Calculations on a surface Mo atom (bonded to 10 Mo, and to O of the adsorbate; 0.1 Å above the adsorbate-free surface's top heavy atom; one of 2 alike) beside intact adsorbed tricarbonyl(2,3-dimethylbutadiene)ruthenium on pristine molybdenum (110) substrate (coverage 0.89 × 10¹⁴ cm⁻²) with PBEsol ΔSCF on r2SCAN+rVV10 geometries (remark: its lab check passed, but had no case like this; at best metastable, as a reacted form is lower) yield a core-level Mo 3d5/2 binding energy (from the Fermi level, calibrated to one measured line) of 227.85 eV and a core-level Mo 3d5/2 binding-energy shift (relative to the substrate's own line) of -0.05 eV.